- BiMnO5As(001) surface [#2], top layer a half-occupied layer of O, then Mn: r2SCAN+U surface energy 0.8 J/m2
- NaAgZnF4 [Imma], Al on Zn's site, in the growth that favours it most: r2SCAN with HSE06 band edges (remark: further charges may be stable) formation energy with Fermi level at valence band top (charge +1) -0.73 eV, formation energy with Fermi level at valence band top (charge -1) 6.33 eV
- YbCrO3 [Pnma], (010) surface, ending in YbO over O: r2SCAN meta-GGA work function 2.9 eV
- Ag2W2O7 [P-1], (011) surface, ending in Ag over O, from the bulk band edges: HSE06 hybrid DFT ionization potential 6.6 eV
- Be3ZnO4(110) surface [#121], top layer ZnBeO2, then O, from the bulk band edges: HSE06 hybrid DFT electron affinity 0.6 eV
- β-Si3N4 [P63/m], interstitial Si: r2SCAN with HSE06 band edges (remark: further charges may be stable) emission width at 300 K (electron capture at charge +2) 0.55 eV
- alpha-tin(II) oxide [#129], Y–F defect pair (Y_Sn–F_O): r2SCAN meta-GGA (remark: F_O–Y_Sn(+2) has rearranged away from the named sites) metastable transition level above valence band (+2/+1) 0.17 eV
- B3 magnesium monosulfide: r2SCAN meta-GGA nearest neighbours (Mg–S) 2.45 Å